DFT results

Within DFT-r2SCAN, orthorhombic CaAg<sub>2</sub> in Imma, #74 is found to have a density of 6.15 g/cm³, an energy above competing phases of -27 meV/atom, a cohesive energy of 2.89 eV/atom and a states at Fermi level of 0.35 per eV per atom.

Within DFT-r2SCAN, orthorhombic Cu<sub>2</sub>ZnSiS<sub>4</sub> in Pmn2<sub>1</sub>, #31 is found to have a density of 4.04 g/cm³, an energy above competing phases of -15 meV/atom and a cohesive energy of 3.89 eV/atom. Measurements on Cu2ZnSiS4 (Pmn21) find a density of 3.964 g/cm³ (orthorhombic, calculated from X-ray cell).